We ran r²SCAN on AgCuTl2Cl6 (1 0 0) (#139) (10.3 Å film) and found that its DOS near E_F (about ±0.2 eV) is 0.175 states/eV per atom. We ran HSE12 on FeNi2 (#189) (remark: doubtful: the cells may be in different spin or electronic states, so their differences needn't come from the stated change) and found that its DOS near E_F (about ±0.2 eV) is 0.281 states/eV per atom, its spin polarisation near the Fermi level is -16.64 % and its largest on-site spin moment is 3.375 μB. When a (100) film of PdAu4In (about 9 Å thick (on the ordered crystal's own axes), with Cu for the outermost Au) is calculated with r²SCAN (remark: doubtful), the DOS near E_F (about ±0.2 eV) is 0.464 states/eV per atom. We ran MS-PBEl on a thin film exposing the (110) face of TiRu2Ge (about 8 Å thick) and found that its DOS near E_F (about ±0.2 eV) is 0.484 states/eV per atom.